| compound | space group | method | density of states at the Fermi energy [per eV per atom] |
|---|---|---|---|
| triclinic PbAcAg2F8 | P-1 | r2SCAN | 0.70 |